* NbPd in P4/mmm: LDA elastic constant C13 167.4 GPa, elastic constant C33 367.3 GPa, elastic constant C44 130.6 GPa, Poisson's ratio (Hill average) 0.331, longitudinal speed of sound in a polycrystal 5.722 km/s, transverse speed of sound in a polycrystal 2.879 km/s
* Cu<sub>10</sub>CoNi in I4/mmm: GGA-PBEsol elastic constant C13 156.8 GPa, elastic constant C33 214.1 GPa, elastic constant C44 102.4 GPa, largest spin moment on one atom 1.540 μB, Poisson's ratio (Hill average) 0.344, longitudinal speed of sound in a polycrystal 5.266 km/s
* LiIrO<sub>2</sub> in R-3m: HSE elastic constant C13 67.87 GPa, elastic constant C33 159.2 GPa, elastic constant C44 16.96 GPa, Poisson's ratio (Hill average) 0.375
* AgNaCdSiS<sub>4</sub> in I-4: HSE elastic constant C13 38.88 GPa, elastic constant C33 71.83 GPa, elastic constant C44 16.27 GPa, Poisson's ratio (Hill average) 0.351, longitudinal speed of sound in a polycrystal 4.476 km/s, transverse speed of sound in a polycrystal 2.144 km/s
* LiCdPTe<sub>4</sub> in I-4: GGA-PBEsol elastic constant C13 14.41 GPa, elastic constant C33 21.87 GPa, elastic constant C44 6.52 GPa, Poisson's ratio (Hill average) 0.345, longitudinal speed of sound in a polycrystal 2.272 km/s, transverse speed of sound in a polycrystal 1.104 km/s
* CsKRb<sub>2</sub>Mg<sub>4</sub>Bi<sub>4</sub> in I4mm: GGA-PBEsol elastic constant C13 11.16 GPa, elastic constant C33 25.63 GPa, elastic constant C44 8.06 GPa, Poisson's ratio (Hill average) 0.244, longitudinal speed of sound in a polycrystal 2.635 km/s, transverse speed of sound in a polycrystal 1.534 km/s
* Rb2LiIrCl6 in I4/m: r²SCAN (remark: doubtful) elastic constant C13 21.21 GPa, elastic constant C33 40.99 GPa, elastic constant C44 17.11 GPa, Poisson's ratio (Hill average) 0.288, longitudinal speed of sound in a polycrystal 3.410 km/s, transverse speed of sound in a polycrystal 1.861 km/s
* AuCu in P-6m2: GGA-PBEsol elastic constant C13 131.4 GPa, elastic constant C33 265.8 GPa, elastic constant C44 49.50 GPa, Poisson's ratio (Hill average) 0.394, longitudinal speed of sound in a polycrystal 3.846 km/s, transverse speed of sound in a polycrystal 1.607 km/s
* MgPb<sub>3</sub>Se<sub>3</sub>Te in R3m: GGA-PBEsol elastic constant C13 15.65 GPa, elastic constant C33 22.33 GPa, elastic constant C44 13.21 GPa, Poisson's ratio (Hill average) 0.328, longitudinal speed of sound in a polycrystal 2.461 km/s, transverse speed of sound in a polycrystal 1.246 km/s
* Pt<sub>2</sub>AgB in P-3m1: GGA-PBEsol elastic constant C13 176.1 GPa, elastic constant C33 223.5 GPa, elastic constant C44 69.63 GPa, Drude plasma energy (mean over directions) 5.280 eV, Drude plasma energy (in the basal plane) 4.796 eV, Drude plasma energy (along c) 6.136 eV
* SrGaAlS<sub>4</sub> in P4/nbm: GGA-PBEsol elastic constant C13 18.35 GPa, elastic constant C33 115.9 GPa, elastic constant C44 21.49 GPa, Poisson's ratio (Hill average) 0.245, longitudinal speed of sound in a polycrystal 4.666 km/s, transverse speed of sound in a polycrystal 2.713 km/s
* ZrAl2Ga in P4/mmm: GGA-PBEsol elastic constant C13 70.69 GPa, elastic constant C33 155.0 GPa, elastic constant C44 64.43 GPa, Drude plasma energy (mean over directions) 6.889 eV, Drude plasma energy (in the basal plane) 6.745 eV, Drude plasma energy (along c) 7.168 eV
* Fr<sub>2</sub>NbSeI<sub>5</sub> in I4mm: GGA-PBEsol elastic constant C13 7.71 GPa, elastic constant C33 15.45 GPa, elastic constant C44 6.94 GPa, Poisson's ratio (Hill average) 0.281, longitudinal speed of sound in a polycrystal 1.806 km/s, transverse speed of sound in a polycrystal 0.997 km/s
* Sc<sub>2</sub>BiSe in R-3m: GGA-PBEsol elastic constant C13 59.10 GPa, elastic constant C33 119.5 GPa, elastic constant C44 60.89 GPa, Poisson's ratio (Hill average) 0.266, longitudinal speed of sound in a polycrystal 4.375 km/s, transverse speed of sound in a polycrystal 2.471 km/s
* Sn<sub>2</sub>PtS<sub>2</sub>Se<sub>4</sub> in P3m1: r2SCAN+rVV10 elastic constant C13 17.48 GPa, elastic constant C33 27.59 GPa, elastic constant C44 11.11 GPa, Poisson's ratio (Hill average) 0.246
* ScNi<sub>2</sub>Al in P4/mmm: GGA-PBEsol elastic constant C13 128.9 GPa, elastic constant C33 184.6 GPa, elastic constant C44 71.84 GPa, Drude plasma energy (mean over directions) 5.684 eV, Drude plasma energy (in the basal plane) 5.508 eV, Drude plasma energy (along c) 6.023 eV